Relaxed structures from a DFT study of these cases:
- a single Rh adatom on Al(111)
- a 2-atom Rh cluster on Al(111)
- a 3-atom Rh cluster on Al(111)

They can include metastable forms and reference structures, such as a clean host or a free molecule. Learned potentials proposed many of the starting structures, and made any amorphous part.

A slab (Al64Rh), relaxed in r2SCAN+rVV10 with the first 32 atoms held:
65
Lattice="11.284 0 0 5.642 9.7722 0 0 0 25.4" pbc="T T F"
Al 1.41 0.814 2
Al 4.232 0.814 2
Al 7.052 0.814 2
Al 9.874 0.814 2
Al 2.821 3.257 2
Al 5.642 3.257 2
Al 8.463 3.257 2
Al 11.284 3.257 2
Al 4.232 5.7 2
Al 7.052 5.7 2
Al 9.874 5.7 2
Al 12.694 5.7 2
Al 5.642 8.143 2
Al 8.463 8.143 2
Al 11.284 8.143 2
Al 14.105 8.143 2
Al 2.821 1.629 4.303
Al 5.642 1.629 4.303
Al 8.463 1.629 4.303
Al 11.284 1.629 4.303
Al 4.232 4.072 4.303
Al 7.052 4.072 4.303
Al 9.874 4.072 4.303
Al 12.694 4.072 4.303
Al 5.642 6.515 4.303
Al 8.463 6.515 4.303
Al 11.284 6.515 4.303
Al 14.105 6.515 4.303
Al 7.052 8.958 4.303
Al 9.874 8.958 4.303
Al 12.694 8.958 4.303
Al 15.516 8.958 4.303
Al 9.92 2.385 6.485
Al 8.436 4.955 6.486
Al 5.633 0.029 6.6
Al 1.45 2.447 6.575
Al 4.252 2.421 6.6
Al 2.834 4.89 6.582
Al 5.614 4.856 6.6
Al 11.264 4.874 6.609
Al 4.238 7.333 6.594
Al 7.026 7.306 6.613
Al 12.704 7.338 6.582
Al 9.896 7.361 6.575
Al 8.42 9.747 6.578
Al 14.064 9.763 6.6
Al 16.893 9.761 6.613
Al 7.14 2.493 6.952
Rh 9.108 3.628 8.434
Al 4.049 0.709 8.898
Al 1.297 0.774 8.901
Al 9.668 1.043 8.896
Al 2.784 3.246 8.904
Al 11.456 3.283 8.949
Al 7.149 5.408 8.898
Al 4.276 5.691 8.907
Al 9.982 5.836 8.949
Al 12.785 5.752 8.88
Al 5.607 8.124 8.922
Al 8.371 8.065 8.901
Al 11.255 8.116 8.904
Al 14.118 8.186 8.907
Al 6.839 0.642 9.086
Al 5.386 3.159 9.085
Al 7.703 2.818 10.216

A slab (Al64Rh), relaxed in RPBE with the first 32 atoms held:
65
Lattice="11.4993 0 0 5.7497 9.9587 0 0 0 25.8846" pbc="T T F"
Al 1.437 0.83 2.038
Al 4.313 0.83 2.038
Al 7.187 0.83 2.038
Al 10.062 0.83 2.038
Al 2.875 3.319 2.038
Al 5.75 3.319 2.038
Al 8.624 3.319 2.038
Al 11.499 3.319 2.038
Al 4.313 5.809 2.038
Al 7.187 5.809 2.038
Al 10.062 5.809 2.038
Al 12.936 5.809 2.038
Al 5.75 8.298 2.038
Al 8.625 8.298 2.038
Al 11.499 8.298 2.038
Al 14.374 8.298 2.038
Al 2.875 1.66 4.385
Al 5.75 1.66 4.385
Al 8.625 1.66 4.385
Al 11.499 1.66 4.385
Al 4.313 4.15 4.385
Al 7.187 4.15 4.385
Al 10.062 4.15 4.385
Al 12.936 4.15 4.385
Al 5.75 6.639 4.385
Al 8.625 6.639 4.385
Al 11.499 6.639 4.385
Al 14.374 6.639 4.385
Al 7.187 9.129 4.385
Al 10.062 9.129 4.385
Al 12.936 9.129 4.385
Al 15.812 9.129 4.385
Al 10.106 2.431 6.591
Al 8.596 5.047 6.592
Al 5.738 0.031 6.702
Al 1.477 2.495 6.678
Al 4.333 2.465 6.702
Al 5.722 4.945 6.703
Al 2.888 4.982 6.684
Al 11.477 4.966 6.711
Al 7.16 7.442 6.717
Al 4.319 7.473 6.696
Al 10.086 7.5 6.678
Al 12.946 7.479 6.684
Al 8.577 9.931 6.682
Al 17.212 9.949 6.717
Al 14.33 9.951 6.703
Al 7.276 2.541 7.069
Rh 9.279 3.696 8.571
Al 4.12 0.719 9.04
Al 1.315 0.789 9.039
Al 9.845 1.067 9.035
Al 2.834 3.307 9.039
Al 7.285 5.503 9.037
Al 4.358 5.798 9.045
Al 13.028 5.862 9.011
Al 8.528 8.213 9.039
Al 11.467 8.269 9.039
Al 14.386 8.344 9.045
Al 11.671 3.344 9.086
Al 10.169 5.945 9.086
Al 5.712 8.278 9.058
Al 6.963 0.651 9.233
Al 5.483 3.216 9.232
Al 7.843 2.868 10.383

A slab (Al64Rh), relaxed in PBEsol with the first 32 atoms held:
65
Lattice="11.3542 0 0 5.6771 9.833 0 0 0 25.558" pbc="T T F"
Al 1.419 0.819 2.012
Al 4.258 0.819 2.012
Al 7.096 0.819 2.012
Al 9.935 0.819 2.012
Al 2.838 3.277 2.012
Al 5.677 3.277 2.012
Al 8.516 3.277 2.012
Al 11.354 3.277 2.012
Al 4.258 5.735 2.012
Al 7.096 5.735 2.012
Al 9.935 5.735 2.012
Al 12.773 5.735 2.012
Al 5.677 8.194 2.012
Al 8.516 8.194 2.012
Al 11.354 8.194 2.012
Al 14.193 8.194 2.012
Al 2.838 1.639 4.33
Al 5.677 1.639 4.33
Al 8.516 1.639 4.33
Al 11.354 1.639 4.33
Al 4.258 4.097 4.33
Al 7.096 4.097 4.33
Al 9.935 4.097 4.33
Al 12.773 4.097 4.33
Al 5.677 6.556 4.33
Al 8.516 6.556 4.33
Al 11.354 6.556 4.33
Al 14.193 6.556 4.33
Al 7.096 9.014 4.33
Al 9.935 9.014 4.33
Al 12.773 9.014 4.33
Al 15.613 9.014 4.33
Al 9.977 2.399 6.512
Al 8.485 4.983 6.512
Al 5.662 0.03 6.624
Al 4.276 2.43 6.624
Al 1.457 2.465 6.602
Al 2.851 4.918 6.607
Al 5.649 4.88 6.625
Al 11.329 4.902 6.635
Al 7.069 7.344 6.642
Al 4.264 7.378 6.62
Al 9.959 7.405 6.602
Al 12.781 7.385 6.607
Al 8.465 9.804 6.608
Al 14.146 9.827 6.625
Al 16.991 9.825 6.642
Al 7.187 2.511 6.998
Rh 9.16 3.65 8.454
Al 4.059 0.705 8.944
Al 1.289 0.781 8.936
Al 9.708 1.067 8.928
Al 2.789 3.263 8.933
Al 7.197 5.417 8.928
Al 4.303 5.721 8.942
Al 12.859 5.786 8.904
Al 8.417 8.1 8.936
Al 11.316 8.159 8.933
Al 14.202 8.241 8.942
Al 11.511 3.301 8.981
Al 10.034 5.86 8.981
Al 5.636 8.171 8.952
Al 6.866 0.639 9.127
Al 5.405 3.169 9.127
Al 7.751 2.837 10.234

A slab (Al64Rh2), relaxed in r2SCAN+rVV10 with the first 32 atoms held:
66
Lattice="11.284 0 0 5.642 9.7722 0 0 0 25.4" pbc="T T F"
Al 1.41 0.814 2
Al 4.232 0.814 2
Al 7.052 0.814 2
Al 9.874 0.814 2
Al 2.821 3.257 2
Al 5.642 3.257 2
Al 8.463 3.257 2
Al 11.284 3.257 2
Al 4.232 5.7 2
Al 7.052 5.7 2
Al 9.874 5.7 2
Al 12.694 5.7 2
Al 5.642 8.143 2
Al 8.463 8.143 2
Al 11.284 8.143 2
Al 14.105 8.143 2
Al 2.821 1.629 4.303
Al 5.642 1.629 4.303
Al 8.463 1.629 4.303
Al 11.284 1.629 4.303
Al 4.232 4.072 4.303
Al 7.052 4.072 4.303
Al 9.874 4.072 4.303
Al 12.694 4.072 4.303
Al 5.642 6.515 4.303
Al 8.463 6.515 4.303
Al 11.284 6.515 4.303
Al 14.105 6.515 4.303
Al 7.052 8.958 4.303
Al 9.874 8.958 4.303
Al 12.694 8.958 4.303
Al 15.516 8.958 4.303
Al 5.602 4.889 6.544
Al 8.45 4.927 6.527
Al 5.676 9.752 6.527
Al 2.854 -0.001 6.591
Al 5.742 0.004 6.645
Al 4.273 2.444 6.591
Al 1.416 2.451 6.574
Al 7.061 2.466 6.576
Al 9.836 2.499 6.571
Al 2.823 4.867 6.582
Al 11.307 4.88 6.563
Al 6.994 7.329 6.596
Al 9.854 7.324 6.589
Al 12.688 7.314 6.595
Al 15.477 7.29 6.606
Al 14.185 9.733 6.631
Rh 10.143 0.952 8.492
Rh 8.334 3.452 8.59
Al 1.41 0.811 8.852
Al 4.321 0.778 8.919
Al 7.352 0.872 8.934
Al 2.833 3.177 8.912
Al 5.748 3.208 8.888
Al 11.159 3.229 8.897
Al 12.584 5.54 8.938
Al 4.236 5.595 8.904
Al 7.013 5.691 8.851
Al 9.764 5.654 8.861
Al 8.368 8.144 8.903
Al 11.196 8.075 8.921
Al 5.475 8.272 8.945
Al 13.966 7.878 8.994
Al 9.136 2.281 10.584
Al 14.908 9.515 10.729

A slab (Al64Rh2), relaxed in RPBE with the first 32 atoms held:
66
Lattice="11.4993 0 0 5.7497 9.9587 0 0 0 25.8846" pbc="T T F"
Al 1.437 0.83 2.038
Al 4.313 0.83 2.038
Al 7.187 0.83 2.038
Al 10.062 0.83 2.038
Al 2.875 3.319 2.038
Al 5.75 3.319 2.038
Al 8.624 3.319 2.038
Al 11.499 3.319 2.038
Al 4.313 5.809 2.038
Al 7.187 5.809 2.038
Al 10.062 5.809 2.038
Al 12.936 5.809 2.038
Al 5.75 8.298 2.038
Al 8.625 8.298 2.038
Al 11.499 8.298 2.038
Al 14.374 8.298 2.038
Al 2.875 1.66 4.385
Al 5.75 1.66 4.385
Al 8.625 1.66 4.385
Al 11.499 1.66 4.385
Al 4.313 4.15 4.385
Al 7.187 4.15 4.385
Al 10.062 4.15 4.385
Al 12.936 4.15 4.385
Al 5.75 6.639 4.385
Al 8.625 6.639 4.385
Al 11.499 6.639 4.385
Al 14.374 6.639 4.385
Al 7.187 9.129 4.385
Al 10.062 9.129 4.385
Al 12.936 9.129 4.385
Al 15.812 9.129 4.385
Al 5.7 4.983 6.645
Al 8.607 5.023 6.632
Al 5.773 9.941 6.637
Al 2.904 0.002 6.686
Al 4.362 2.486 6.686
Al 7.201 2.513 6.682
Al 10.011 2.55 6.69
Al 12.933 2.501 6.668
Al 2.868 4.963 6.678
Al 11.52 4.966 6.666
Al 15.749 7.433 6.729
Al 7.098 7.47 6.705
Al 10.033 7.458 6.685
Al 12.922 7.458 6.712
Al 5.87 0.004 6.751
Al 14.462 9.918 6.773
Rh 10.348 0.987 8.628
Rh 8.477 3.527 8.72
Al 1.423 0.83 8.978
Al 4.423 0.786 9.04
Al 2.883 3.229 9.022
Al 5.864 3.26 9.01
Al 11.351 3.288 9.042
Al 4.307 5.691 9.027
Al 7.13 5.789 8.981
Al 9.938 5.755 8.989
Al 8.482 8.294 9.023
Al 7.498 0.898 9.075
Al 12.8 5.613 9.081
Al 11.379 8.221 9.067
Al 5.517 8.456 9.115
Al 14.172 7.969 9.21
Al 9.301 2.337 10.754
Al 15.136 9.708 10.879

A slab (Al64Rh2), relaxed in PBEsol with the first 32 atoms held:
66
Lattice="11.3542 0 0 5.6771 9.833 0 0 0 25.558" pbc="T T F"
Al 1.419 0.819 2.012
Al 4.258 0.819 2.012
Al 7.096 0.819 2.012
Al 9.935 0.819 2.012
Al 2.838 3.277 2.012
Al 5.677 3.277 2.012
Al 8.516 3.277 2.012
Al 11.354 3.277 2.012
Al 4.258 5.735 2.012
Al 7.096 5.735 2.012
Al 9.935 5.735 2.012
Al 12.773 5.735 2.012
Al 5.677 8.194 2.012
Al 8.516 8.194 2.012
Al 11.354 8.194 2.012
Al 14.193 8.194 2.012
Al 2.838 1.639 4.33
Al 5.677 1.639 4.33
Al 8.516 1.639 4.33
Al 11.354 1.639 4.33
Al 4.258 4.097 4.33
Al 7.096 4.097 4.33
Al 9.935 4.097 4.33
Al 12.773 4.097 4.33
Al 5.677 6.556 4.33
Al 8.516 6.556 4.33
Al 11.354 6.556 4.33
Al 14.193 6.556 4.33
Al 7.096 9.014 4.33
Al 9.935 9.014 4.33
Al 12.773 9.014 4.33
Al 15.613 9.014 4.33
Al 2.865 0 6.619
Al 4.304 2.454 6.616
Al 7.105 2.48 6.597
Al 9.886 2.522 6.596
Al 12.772 2.468 6.596
Al 2.834 4.897 6.609
Al 5.628 4.917 6.572
Al 11.378 4.91 6.59
Al 8.498 4.962 6.551
Al 7.009 7.372 6.631
Al 9.905 7.364 6.615
Al 12.758 7.359 6.636
Al 5.703 9.817 6.559
Al 5.79 0 6.68
Al 15.553 7.332 6.651
Al 14.281 9.786 6.686
Rh 10.202 0.986 8.516
Rh 8.389 3.465 8.595
Al 1.393 0.819 8.89
Al 4.358 0.775 8.949
Al 2.85 3.185 8.931
Al 5.803 3.212 8.918
Al 11.213 3.246 8.93
Al 4.26 5.615 8.938
Al 7.051 5.701 8.886
Al 9.814 5.67 8.897
Al 8.37 8.186 8.932
Al 7.414 0.889 8.965
Al 12.642 5.538 8.99
Al 11.228 8.108 8.969
Al 5.445 8.354 8.997
Al 13.99 7.862 9.101
Al 9.189 2.321 10.611
Al 14.973 9.601 10.719

A slab (Al64Rh3), relaxed in r2SCAN+rVV10 with the first 32 atoms held:
67
Lattice="11.284 0 0 5.642 9.7722 0 0 0 25.4" pbc="T T F"
Al 1.41 0.814 2
Al 4.232 0.814 2
Al 7.052 0.814 2
Al 9.874 0.814 2
Al 2.821 3.257 2
Al 5.642 3.257 2
Al 8.463 3.257 2
Al 11.284 3.257 2
Al 4.232 5.7 2
Al 7.052 5.7 2
Al 9.874 5.7 2
Al 12.694 5.7 2
Al 5.642 8.143 2
Al 8.463 8.143 2
Al 11.284 8.143 2
Al 14.105 8.143 2
Al 2.821 1.629 4.303
Al 5.642 1.629 4.303
Al 8.463 1.629 4.303
Al 11.284 1.629 4.303
Al 4.232 4.072 4.303
Al 7.052 4.072 4.303
Al 9.874 4.072 4.303
Al 12.694 4.072 4.303
Al 5.642 6.515 4.303
Al 8.463 6.515 4.303
Al 11.284 6.515 4.303
Al 14.105 6.515 4.303
Al 7.052 8.958 4.303
Al 9.874 8.958 4.303
Al 12.694 8.958 4.303
Al 15.516 8.958 4.303
Al 2.821 4.847 6.537
Al 5.588 4.913 6.548
Al 8.464 4.939 6.537
Al 12.68 7.321 6.537
Al 0.031 0.006 6.571
Al 5.683 0.046 6.573
Al 1.403 2.427 6.619
Al 4.265 2.457 6.578
Al 7.062 2.481 6.579
Al 9.856 2.502 6.595
Al 11.333 4.854 6.57
Al 9.906 7.337 6.612
Al 15.492 7.32 6.574
Al 6.987 7.361 6.63
Al 14.085 9.709 6.567
Al 8.478 9.768 6.605
Rh 9.839 0.811 8.389
Rh 8.337 3.459 8.59
Rh 14.039 7.861 8.614
Al 4.41 0.811 8.909
Al 7.274 0.866 8.913
Al 2.833 3.252 8.877
Al 5.749 3.299 8.892
Al 9.865 5.601 8.862
Al 4.224 5.747 8.867
Al 7.07 5.731 8.87
Al 12.686 5.653 8.863
Al 8.518 8.111 8.908
Al 11.435 8.159 8.888
Al 1.523 0.796 8.964
Al 11.044 3.021 9.096
Al 5.377 8.364 9.054
Al 8.918 2.155 10.639
Al 14.517 9.276 10.611
Al 11.149 0.808 10.933

A slab (Al64Rh3), relaxed in RPBE with the first 32 atoms held:
67
Lattice="11.4993 0 0 5.7497 9.9587 0 0 0 25.8846" pbc="T T F"
Al 1.437 0.83 2.038
Al 4.313 0.83 2.038
Al 7.187 0.83 2.038
Al 10.062 0.83 2.038
Al 2.875 3.319 2.038
Al 5.75 3.319 2.038
Al 8.624 3.319 2.038
Al 11.499 3.319 2.038
Al 4.313 5.809 2.038
Al 7.187 5.809 2.038
Al 10.062 5.809 2.038
Al 12.936 5.809 2.038
Al 5.75 8.298 2.038
Al 8.625 8.298 2.038
Al 11.499 8.298 2.038
Al 14.374 8.298 2.038
Al 2.875 1.66 4.385
Al 5.75 1.66 4.385
Al 8.625 1.66 4.385
Al 11.499 1.66 4.385
Al 4.313 4.15 4.385
Al 7.187 4.15 4.385
Al 10.062 4.15 4.385
Al 12.936 4.15 4.385
Al 5.75 6.639 4.385
Al 8.625 6.639 4.385
Al 11.499 6.639 4.385
Al 14.374 6.639 4.385
Al 7.187 9.129 4.385
Al 10.062 9.129 4.385
Al 12.936 9.129 4.385
Al 15.812 9.129 4.385
Al 2.877 4.935 6.637
Al 5.692 5.015 6.647
Al 8.636 5.043 6.645
Al 12.919 7.454 6.643
Al 0.016 0.022 6.708
Al 5.78 0.052 6.678
Al 1.43 2.456 6.734
Al 4.343 2.498 6.679
Al 7.202 2.542 6.679
Al 10.042 2.556 6.711
Al 11.563 4.93 6.671
Al 7.108 7.514 6.743
Al 10.109 7.471 6.713
Al 15.788 7.465 6.677
Al 14.325 9.884 6.668
Al 8.629 9.951 6.722
Rh 9.938 0.827 8.506
Rh 8.479 3.545 8.725
Rh 14.317 7.965 8.745
Al 2.888 3.323 9.01
Al 5.854 3.397 9.019
Al 10.093 5.667 8.995
Al 12.939 5.754 8.993
Al 4.33 5.871 9.005
Al 7.227 5.855 9.004
Al 8.714 8.249 9.043
Al 11.687 8.329 9.029
Al 4.512 0.842 9.053
Al 7.375 0.936 9.054
Al 1.603 0.8 9.176
Al 5.429 8.571 9.213
Al 11.219 3.015 9.263
Al 9.05 2.196 10.829
Al 14.721 9.464 10.764
Al 11.318 0.808 11.088

A slab (Al64Rh3), relaxed in PBEsol with the first 32 atoms held:
67
Lattice="11.3542 0 0 5.6771 9.833 0 0 0 25.558" pbc="T T F"
Al 1.419 0.819 2.012
Al 4.258 0.819 2.012
Al 7.096 0.819 2.012
Al 9.935 0.819 2.012
Al 2.838 3.277 2.012
Al 5.677 3.277 2.012
Al 8.516 3.277 2.012
Al 11.354 3.277 2.012
Al 4.258 5.735 2.012
Al 7.096 5.735 2.012
Al 9.935 5.735 2.012
Al 12.773 5.735 2.012
Al 5.677 8.194 2.012
Al 8.516 8.194 2.012
Al 11.354 8.194 2.012
Al 14.193 8.194 2.012
Al 2.838 1.639 4.33
Al 5.677 1.639 4.33
Al 8.516 1.639 4.33
Al 11.354 1.639 4.33
Al 4.258 4.097 4.33
Al 7.096 4.097 4.33
Al 9.935 4.097 4.33
Al 12.773 4.097 4.33
Al 5.677 6.556 4.33
Al 8.516 6.556 4.33
Al 11.354 6.556 4.33
Al 14.193 6.556 4.33
Al 7.096 9.014 4.33
Al 9.935 9.014 4.33
Al 12.773 9.014 4.33
Al 15.613 9.014 4.33
Al 0.021 0.02 6.615
Al 5.712 0.049 6.599
Al 4.286 2.468 6.609
Al 7.105 2.5 6.597
Al 9.908 2.517 6.629
Al 2.841 4.872 6.564
Al 5.619 4.944 6.577
Al 11.412 4.873 6.599
Al 8.522 4.973 6.565
Al 9.976 7.378 6.65
Al 12.755 7.362 6.564
Al 15.591 7.364 6.596
Al 8.523 9.825 6.644
Al 14.162 9.753 6.592
Al 1.41 2.436 6.654
Al 7.021 7.412 6.673
Rh 9.848 0.813 8.413
Rh 8.384 3.47 8.601
Rh 14.14 7.902 8.623
Al 4.446 0.826 8.946
Al 7.304 0.892 8.928
Al 2.841 3.284 8.918
Al 5.796 3.322 8.926
Al 9.949 5.595 8.898
Al 12.777 5.705 8.888
Al 4.263 5.802 8.904
Al 7.132 5.753 8.902
Al 11.543 8.232 8.932
Al 1.543 0.799 9.033
Al 8.58 8.15 8.954
Al 11.078 2.995 9.141
Al 5.376 8.451 9.095
Al 14.554 9.337 10.627
Al 8.93 2.166 10.675
Al 11.171 0.808 10.957
